DFT results

Zn3Ir (space group I4/mmm) by GGA-PBEsol -> (ρλ)_ab 12.36 10⁻¹⁶ Ω m², ρ0 × λ (∥ c) 11.41 10⁻¹⁶ Ω m²
ordered Mg0.75Zn0.25Te (space group P-43m) by PET-OMAD-S (machine-learned potential) -> average volume per atom 31.9 Å^3/atom
Sr2HfZrO6 (space group I4/m) by r²SCAN -> calculated VBM–CBM gap 4.44 eV
Ag2BrCl3 (space group Pm) by HSE06+D3(BJ) -> average volume per atom 24.2 Å^3/atom